When antimony cluster (n = 5) on a monolayer MoS$_{2}$ support (lowest-energy structure lying parallel to the surface) is calculated with r²SCAN+rVV10, the min. d(Sb–Sb), intracluster is 2.67 Å, the shortest adsorbate–S(surface) distance is 3.48 Å, the cluster net charge from Bader analysis is 0.20 e, the net spin magnetisation of the cluster by Hirshfeld partitioning is 0.8 μB and the adhesion energy of the cluster to the support, without cluster relaxation energy (positive = attractive) is 0.92 eV.
When a 2-atom Sb cluster on CH$_{3}$-terminated Si(111), with one CH$_{3}$ per top-layer Si atom (lowest-energy structure lying parallel to the surface) is calculated with r²SCAN+rVV10, the min. d(Sb–Sb), intracluster is 2.48 Å, the shortest adsorbate–H(surface) distance is 3.29 Å, the cluster net charge from Bader analysis is 0.02 e, the net spin magnetisation of the cluster by Hirshfeld partitioning is 0.0 μB and the adhesion energy of the cluster to the support, without cluster relaxation energy (positive = attractive) is 0.25 eV.